First-principles data

When a sheet of Bi2Sb2Se3Te3 (C2/m) (2 layers) is calculated with HSE06@PBE, the theoretical direct band gap is 0.644 eV.
When a (100)-oriented surface of orthorhombic Ni3Sb (6.3 Å slab) is calculated with DFT (PBEsol), the workfunction is 4.73 eV.
We ran SevenNet-l3i5 (machine-learned potential) on neutral antisite aluminum on the cobalt sublattice in IrCoCu2Al4 (Cmm2, #35) (32-atom host supercell, chemical potentials taken from the elemental phases) and found that its defect formation energy is 1.21 eV.
When the (100) surface of LiFeP (P4/nmm) (3.6 Å film) is calculated with rSCAN (remark: doubtful), the workfunction is 4.03 eV.